crystal & symmetry & method & E$_{form}$ [eV/atom] \\
\hline
CaScSe$_{2}$ & R-3m, No. 166 & PBEsol & -1.84 \\